First-principles data

crystal	symmetry	case	functional	energy of formation [eV]
CGeSi8	Cm, No. 8	neutral Ge-on-Si antisite defect (site 3 of 8), vs. pure elements, 60 atoms/cell	r2SCAN	0.1
BBaPd4	Pnma, No. 62	neutral vacancy on the B sublattice, vs. pure elements, 24 atoms/cell	r²SCAN+rVV10	1.4